PET-OMAD-S (machine-learned potential) predicts that Ag (Im-3m) has a C11 of 107.6 GPa, a C12 of 116.0 GPa and a C44 of 67.19 GPa.
AM05 gives SnO2 (No. 137) (remark: doubtful: the cell is unstable against strain in DFT) a C11 of 259.9 GPa, a C12 of 237.8 GPa, a C13 of 76.22 GPa, a C33 of 212.6 GPa and a C44 of -7.15 GPa.
SevenNet-l3i5 (machine-learned potential) gives LaScO3 (No. 156) (remark: doubtful: the cell is unstable against strain in DFT) a C11 of 162.5 GPa, a C12 of 129.4 GPa, a C13 of 56.47 GPa, a C33 of 100.3 GPa and a C44 of 48.13 GPa.
PET-OMAD-S (machine-learned potential) gives AuCuIn (No. 216) a C11 of 85.53 GPa, a C12 of 95.62 GPa and a C44 of -5.22 GPa.